Task: estimate the r2SCAN meta-GGA result for tetragonal CoK$_{2}$I$_{4}$ (space group I-42m).
Answer: atomic volume 58.3 Å³ per atom